When an iridium interstitial in β-N₄Si₃ (charge +3) is calculated with r²SCAN (remark: such values missed their lab check), the initial-state N 1s binding-energy shift from the perfect crystal (mean over 6 atoms 2.3 Å from the defect's centre) is 3.06 eV and the initial-state N 1s binding-energy shift from the perfect crystal (mean over 3 atoms 3.3 Å from the defect's centre) is 1.37 eV.

When the reaction NiI* + F* + SiI4(g) → NiI2* + SiFI3(g) at a top Ni atom (originally bonded to 5 F) on NiF₂ (110) surface (1.20 nm² cell) is calculated with r2SCAN+rVV10 (remark: not checked against measurements), the reaction energy of the ligand's uptake is 0.30 eV.

We ran optB88-vdW on rev-vdW-DF2 geometries on an ordered monolayer of the carboxylic acid C3H6O2 (R-COOH → RCOO* + ½ H2, R = ethyl) on bare Au(111) (3.92 molecules per nm², 2 per cell) (remark: not checked against measurements; noisy by about 0.05 eV; without the herringbone reconstruction) and found that its work function of the uncoated surface is 5.50 eV.

We ran DD-r2SCAN on an oxygen–vacancy defect pair (O_{N}–V_{N}) in GaN (net spin 1 μB at charge +1 and 0 μB at charge 0) (remark: such barriers missed their lab check, and real ones can be far lower) and found that its classical capture barrier from the configuration-coordinate curves (electron capture at charge +1) is 0.00 eV, its Marcus capture barrier (electron capture at charge +1) is 0.00 eV, its classical capture barrier from the configuration-coordinate curves (hole capture at charge 0) is 1.60 eV and its Marcus capture barrier (hole capture at charge 0) is 1.34 eV.

We ran r²SCAN on a sodium–hydrogen defect pair (Na_{Cd}–Hᵢ) in CdTe (charge 0, C3v symmetry, atom: the defect's H, with 1 Te as neighbours) and found that its single-atom (Einstein) wavenumber (stiffest axis, with all other atoms held) is 2075 cm-1, its single-atom (Einstein) wavenumber (middle axis, with all other atoms held) is 377 cm-1 and its single-atom (Einstein) wavenumber (softest axis, with all other atoms held) is 375 cm-1.

We ran LAK on r2SCAN geometries on an O atom (neighbours Ga at 1.83 Å (which has 3 O), Zn at 1.99 Å (4 O), Zn at 2.20 Å (5 O), Zn at 2.21 Å (5 O); 2.95 Å from the defect) at an O vacancy with one H 3.4 Å away (charge 0; as H on metal; the missing O was bonded to 1 Ga and 3 Zn; the metals nearest to the vacant site are Ga at 1.6 Å, Zn at 1.9 Å, Zn at 2.4 Å, Zn at 2.5 Å and Zn at 3.3 Å) in amorphous oxide of Ga and Zn in the atomic ratio 1:5 (remark: not checked against measurements; a learned potential made the glass; the structure isn't a minimum in HSE06; this form is never the stable one in HSE06) and found that its isotropic ¹⁷O hyperfine coupling is -41.9 MHz, its principal ¹⁷O hyperfine value (smallest in size) is -29.0 MHz, its principal ¹⁷O hyperfine value (middle in size) is -29.3 MHz and its principal ¹⁷O hyperfine value (largest in size) is -67.5 MHz.

We ran r2SCAN+rVV10 on a neutral Bi atom on Ge's site in H-covered Ge(110) (1.36 nm² cell) (remark: this method missed its lab check) and found that its segregation energy from the sixth atomic layer to the top atomic layer (negative if favourable) is -0.24 eV, its segregation energy from the sixth atomic layer to the second atomic layer (negative if favourable) is -0.16 eV, its segregation energy from the sixth atomic layer to the third atomic layer (negative if favourable) is -0.01 eV, its segregation energy from the sixth atomic layer to the fourth atomic layer (negative if favourable) is -0.02 eV and its segregation energy from the sixth atomic layer to the top atomic layer, with that site's H gone to the gas as ½ H2 (negative if favourable) is -1.70 eV.

When an ordered monolayer of the phosphonic acid C18H39O3P (R-PO(OH)2 → RPO3* + H2, R = octadecyl) on bare Ni(111) is calculated with optB88-vdW on rev-vdW-DF2 geometries (remark: not checked against measurements; a small difference, which magnifies errors), the reaction energy per added molecule (on going from 3.21 to 3.85 per nm², negative if favourable) is -0.7 eV and the reaction energy per added molecule (on going from 3.85 to 4.81 per nm², negative if favourable) is -4.4 eV.